DFT results

W(NtBu)2(NMe2)2 adsorbed on Si(111), with one Cl on each top Si atom, non-dissociative adsorption, θ = 0.65 nm⁻² | r²SCAN+rVV10 (remark: the gap nearly closes, so it's sensitive to the cell and method) | min. nonbonded d(H···Cl), H in adsorbate, Cl in surface 2.90 angstrom